Simulation summary

HSE06 run on MnNi7 in Fm-3m, #225, -1.5% biaxial strain in the (001) plane (remark: doubtful: the cells may be in different spin or electronic states, so their differences needn't come from the stated change) finished: lowest zone-center optical phonon frequency (negative if imaginary) = 131.5 cm^-1
HSE06 run on SrAg5 in P6/mmm, #191, -1.5% biaxial strain in the (11-20) plane (remark: without LO-TO splitting) finished: highest optical phonon frequency at Γ = 179 cm^-1
PBEsol run on Sc2InY2N5 in C2/m finished: reciprocal of the direction-averaged inverse hole effective mass = 0.549 mₑ, isotropic shear modulus μ (Hill approximation) = 118.3 GPa, E_VRH = 291.4 GPa, νH = 0.232, polycrystalline P-wave velocity = 7.576 km/s
HSE06 run on chalcostibite CuSbS2 in Pnma, +3.6% uniaxial strain along [100], other dimensions held finished: mean nearest-neighbor separation = 2.369 Å, minimum first-shell distance around S = 2.347 Å, maximum first-shell bond length around sulfur = 2.431 Å
r2SCAN run on V4In3 in P6/mmm (remark: not the ground state; doubtful) finished: C33 = 244.8 GPa, C44 = 73.77 GPa, νH = 0.387, polycrystalline P-wave velocity = 4.590 km/s, isotropic aggregate VS = 1.971 km/s, ΘD (elastic) = 256.1 K
HSE06 run on CsRb4ICl4 in Imm2 finished: density = 2.990 g/cm3, mean nearest-neighbor separation = 3.368 Å, length of lattice vector a = 4.854 Å, b lattice parameter = 6.969 Å, length of lattice vector c = 24.41 Å, mean nearest-neighbour (NN) distance of iodine for a coordination number of 6 = 3.579 Å
HISS run on Sr2Cr3As2O2 in I-4m2, at 8 GPa finished: magnetic moment per atom = 0.33 μ_B/atom
r2SCAN run on HfTiPt2W2 in Imm2, #44 finished: DOS near EF (about ±0.2 eV) = 0.958 states/eV per atom
HSE06 run on CoPdB2 in Amm2, #38 finished: DOS near EF (about ±0.2 eV) = 0.336 states/eV per atom, average band velocity magnitude at EF = 5.160 10⁵ m/s, isotropic shear modulus μ (Hill approximation) = 95.30 GPa, E_VRH = 254.4 GPa, νH = 0.335, polycrystalline P-wave velocity = 6.635 km/s
PBEsol run on ordered PbS0.6Se0.4 in R-3m, #166 finished: lowest zone-center optical phonon frequency (negative if imaginary) = 32.46 cm^-1
r2SCAN run on Pt4Cu3 in R3 finished: atomic volume = 13.8 Å^3/atom
PET-OMat-S (machine-learned potential) run on ZnNi2Cu3 in P6/mmm, #191 (remark: without LO-TO splitting) finished: highest optical phonon frequency at Γ = 391 cm^-1